Calculated properties

Y at the bcc Mo Σ17 (530)[001] symmetric tilt grain boundary (Mo substitutional site, 2.6 Å off the boundary plane, 1 solute/0.87 nm²) was studied in r²SCAN (remark: this method missed its lab check), where its segregation energy from a substitutional site in bulk Mo (negative if bound) equals 0.03 eV.